DFT results

Co(N2H5)2(SO4)2 (P-1) / r2SCAN+U+rVV10 / G: 22.0 GPa / E: 57.3 GPa / Poisson's ratio σ: 0.30 / mass density: 2.51 g/cc / bulk modulus (K): 45.3 GPa / Ranganathan–Ostoja-Starzewski anisotropy index: 2.0
Sc5Si2Te (I4/mcm) / r2SCAN meta-GGA / DOS at E_F: 0.74 per eV per atom
Tl2VBrCl5 (Imm2) / r2SCAN+U+rVV10 / magnitude of the V spin magnetic moment with spin-orbit coupling: 0.98 Bohr magnetons
Sc3RuGe3 (C2/m) / r2SCAN meta-GGA / lightness (L*): 72 / CIELAB red-green coordinate a*: -2 / b* value: -2 / C* (CIELAB color): 2